Calculated properties

With PET-OMat-S (machine-learned potential), we obtain for HfO₉Sr₃TiZr (space group No. 38) (pressure: 6 GPa) an atomic volume of 13.2 Å³/atom.